{"compound": "In2PbGeTe2", "space_group": "Cm", "method": "r2SCAN", "calculated band gap [eV]": 0.00}
{"compound": "SnGe11", "space_group": "Cm", "system": "Bi at the Sn position (Bi(Sn)), 1-in-4 replacement", "method": "HSE06", "remark": "doubtful: it includes the strain energy of another functional's geometry", "substitution energy [eV]": 1.18}
{"compound": "Tl2ReCl2Br4(001)", "space_group": "C2/m", "system": "d_slab = 17.7 Å", "method": "optB88-vdW", "remark": "not the ground state", "electron affinity [eV]": 4.99}
{"compound": "Cu2SbTe3(010)", "space_group": "Cc", "system": "d_slab = 14.7 Å", "method": "mBEEF", "work function [eV]": 5.23}
{"compound": "CaGe2P2", "space_group": "R-3m", "system": "freestanding sheet, number of layers: 1", "method": "rVV10", "electron affinity [eV]": 3.72}
{"compound": "NiRhF6", "space_group": "P312", "method": "HISS", "net moment [μB/atom]": 0.38}
{"compound": "Sr2PdIn2Sn4(101)", "space_group": "I4/mmm", "system": "d_slab = 22.7 Å", "method": "r2SCAN", "surface energy [J/m2]": 0.48}
{"compound": "lautite (CuAsS)", "space_group": "Pnma", "system": "P at the As position (P(As)), 1-in-16 replacement", "method": "MACE-MPA-0 (machine-learned potential)", "substitution energy [eV]": -0.01}
{"compound": "Sr4Mg3Zn2(110)", "space_group": "C2/m", "system": "d_slab = 17.0 Å", "method": "PBEsol", "density of states within about 0.2 eV of the Fermi level [states/eV per atom]": 0.907}
{"compound": "Nb2AlC MAX phase", "space_group": "P63/mmc", "system": "Lu substituting for Nb, 1 in 16", "method": "mBEEF", "density of states within about 0.4 eV of the Fermi level [states/eV per atom]": 0.349}
{"compound": "BeZn3SeS3", "space_group": "R3m", "method": "PBEsol", "energy of formation [eV/atom]": -0.83}
{"compound": "AuCu2In4", "space_group": "P-1", "method": "PBEsol", "calculated band gap [eV]": 0.00}